perovskite-phase BaZrO3 with 1 scandium substituted for zirconium and 1 hydrogen interstitial for every 8 formula units, lowest arrangement found, stress-free, space group Pm, pseudocubic axes a ≤ b ≤ c / PBEsol on r2SCAN+rVV10 geometries (remark: this method missed its lab check) / optical dielectric constant ε_opt (E ∥ a): 4.88 / high-frequency relative permittivity ε_∞ in the b direction: 4.81 / ε_∞ along c: 4.91